Relaxed structures from a DFT study of CH3CHI adsorbed on Pt(111)

They can include metastable forms and reference structures, such as a clean host or a free molecule. Learned potentials proposed many of the starting structures, and made any amorphous part.

A slab (C2H4IPt76), relaxed in rev-vdW-DF2 with the first 38 atoms held:
83
Lattice="12.1874 0 0 -6.0937 10.5546 0 0 0 25" pbc="T T F"
Pt 0 0 6
Pt 4.811 0.555 6
Pt 9.622 1.111 6
Pt 2.245 1.667 6
Pt 7.056 2.222 6
Pt -0.321 2.777 6
Pt 4.49 3.333 6
Pt 9.301 3.889 6
Pt 1.924 4.444 6
Pt 6.735 5 6
Pt -0.641 5.555 6
Pt 4.169 6.111 6
Pt -3.207 6.666 6
Pt 1.604 7.222 6
Pt 6.414 7.777 6
Pt -0.962 8.333 6
Pt 3.849 8.888 6
Pt -3.528 9.444 6
Pt 1.283 9.999 6
Pt 3.207 0.37 8.283
Pt 8.018 0.926 8.283
Pt 0.641 1.481 8.283
Pt 5.452 2.037 8.283
Pt 10.263 2.592 8.283
Pt 2.886 3.148 8.283
Pt 7.697 3.703 8.283
Pt 0.321 4.259 8.283
Pt 5.132 4.814 8.283
Pt -2.245 5.37 8.283
Pt 2.566 5.925 8.283
Pt 7.377 6.481 8.283
Pt 0 7.036 8.283
Pt 4.811 7.592 8.283
Pt -2.566 8.147 8.283
Pt 2.245 8.703 8.283
Pt -5.132 9.258 8.283
Pt -0.321 9.814 8.283
Pt 4.49 10.369 8.283
Pt 1.607 0.177 10.536
Pt 6.417 0.74 10.539
Pt 11.232 1.292 10.53
Pt 3.851 1.849 10.539
Pt 8.669 2.406 10.536
Pt 6.096 3.518 10.535
Pt 8.349 5.179 10.541
Pt 5.779 6.287 10.535
Pt 3.209 7.4 10.534
Pt -4.154 7.95 10.535
Pt 0.644 8.515 10.535
Pt 5.459 9.064 10.538
Pt -1.921 9.62 10.533
Pt 2.891 10.18 10.54
Pt 1.29 2.969 10.559
Pt -1.269 4.085 10.576
Pt 3.507 4.627 10.567
Pt 0.951 5.73 10.591
Pt -1.579 6.826 10.585
Pt 4.823 0.56 12.835
Pt 9.625 1.11 12.834
Pt 2.26 1.64 12.822
Pt 7.068 2.222 12.832
Pt -0.329 2.737 12.815
Pt 4.524 3.324 12.827
Pt 9.294 3.878 12.832
Pt 6.749 5.002 12.837
Pt 4.204 6.129 12.823
Pt -3.21 6.674 12.838
Pt 1.627 7.265 12.818
Pt 6.431 7.782 12.833
Pt -0.954 8.36 12.824
Pt 3.868 8.896 12.835
Pt -3.516 9.437 12.834
Pt 1.295 10.012 12.836
Pt -6.084 10.545 12.834
Pt 1.944 4.451 12.915
Pt -0.652 5.566 13.041
C -0.596 5.446 15.051
H -1.206 4.599 15.394
I 1.487 4.582 15.488
H -0.069 7.491 15.588
H -1.796 7.074 15.695
C -0.774 6.696 15.871
H -0.669 6.487 16.949

A slab (C2H4IPt76), relaxed in rev-vdW-DF2 with the first 38 atoms held:
83
Lattice="12.1874 0 0 -6.0937 10.5546 0 0 0 25" pbc="T T F"
Pt 0 0 6
Pt 4.811 0.555 6
Pt 9.622 1.111 6
Pt 2.245 1.667 6
Pt 7.056 2.222 6
Pt -0.321 2.777 6
Pt 4.49 3.333 6
Pt 9.301 3.889 6
Pt 1.924 4.444 6
Pt 6.735 5 6
Pt -0.641 5.555 6
Pt 4.169 6.111 6
Pt -3.207 6.666 6
Pt 1.604 7.222 6
Pt 6.414 7.777 6
Pt -0.962 8.333 6
Pt 3.849 8.888 6
Pt -3.528 9.444 6
Pt 1.283 9.999 6
Pt 3.207 0.37 8.283
Pt 8.018 0.926 8.283
Pt 0.641 1.481 8.283
Pt 5.452 2.037 8.283
Pt 10.263 2.592 8.283
Pt 2.886 3.148 8.283
Pt 7.697 3.703 8.283
Pt 0.321 4.259 8.283
Pt 5.132 4.814 8.283
Pt -2.245 5.37 8.283
Pt 2.566 5.925 8.283
Pt 7.377 6.481 8.283
Pt 0 7.036 8.283
Pt 4.811 7.592 8.283
Pt -2.566 8.147 8.283
Pt 2.245 8.703 8.283
Pt -5.132 9.258 8.283
Pt -0.321 9.814 8.283
Pt 4.49 10.369 8.283
Pt 1.61 0.175 10.534
Pt 6.428 0.726 10.533
Pt 11.23 1.287 10.535
Pt 3.856 1.843 10.534
Pt 8.665 2.395 10.53
Pt 1.295 2.956 10.538
Pt 6.099 3.505 10.537
Pt -1.275 4.066 10.537
Pt 8.348 5.178 10.536
Pt 0.974 5.732 10.534
Pt -1.598 6.847 10.534
Pt 0.652 8.509 10.539
Pt -1.921 9.614 10.534
Pt 3.546 4.647 10.568
Pt 5.779 6.29 10.557
Pt 3.226 7.409 10.584
Pt -4.192 7.955 10.568
Pt 5.443 9.059 10.589
Pt 2.907 10.156 10.579
Pt 0.039 0.029 12.816
Pt 4.832 0.54 12.831
Pt 9.632 1.141 12.83
Pt 2.269 1.661 12.838
Pt 7.075 2.201 12.837
Pt -0.304 2.777 12.835
Pt 4.51 3.28 12.835
Pt 9.329 3.877 12.835
Pt 1.916 4.418 12.839
Pt 6.788 4.942 12.82
Pt -0.627 5.543 12.834
Pt -3.153 6.643 12.836
Pt 1.585 7.202 12.819
Pt -0.949 8.327 12.839
Pt -3.486 9.452 12.838
Pt 1.271 10.002 12.841
Pt 4.162 6.03 12.878
Pt 6.496 7.778 12.883
Pt 3.82 8.948 13
C 3.866 8.783 14.989
I 5.307 6.924 15.161
H 2.962 8.301 15.389
H 5.415 10.217 15.522
H 9.832 0.196 15.747
C 4.417 9.884 15.847
H 4.451 9.596 16.911
